[PBEsol] ordered InAs₀.₄Sb₀.₆ (space group R3̄m), (112̄0) facet, 4.1 Å thick layer: surface energy = 0.4 J/m^2
[r2SCAN] Ga4AlAs2Sb3 (space group Cm), neutral Ga vacancy (next to 1 As and 3 Sb), 30-atom cell: avg. 1NN radial relaxation around the defect (+ outward, − inward) = -0.282 Å, largest host-atom relaxation distance = 0.329 Å
[HSE06] RhAl6Ge2 (space group P31m), neutral Al vacancy (11-fold site), 54-atom cell, from the pure elements (remark: doubtful: it includes the strain energy of another functional's geometry): formation energy = 0.6 eV
[rev-vdW-DF2] Ba₆RhSb₂ (space group P31m), neutral Ba vacancy (V_Ba) (12-fold site), 27-atom host supercell, chemical potentials taken from the elemental phases (remark: doubtful: it includes the strain energy of another functional's geometry): formation energy = 0.5 eV